With HSE06, we obtain for oxygen vacancy near the Al$_{2}$O$_{3}$/GaN(0001) interface (3.6 Å deep in a-Al$_{2}$O$_{3}$ on Ga-face GaN (0001), interface 1, 3 Al neighbours) (remark: one site in one model; a metastable level; a lower structure may be missing; this method missed its lab check; includes rebonding) an E$_{T}$,vert(+1→+2) − E$_{V}$(GaN) of 0.98 eV, a structural relaxation energy after vertical charging, q = +1 to q = +2 of 1.73 eV and a ΔQ = (Σ m$_{i}$ ΔR_i²)^½ between charge states +2 and +1 of 4.4 amu^½ Å.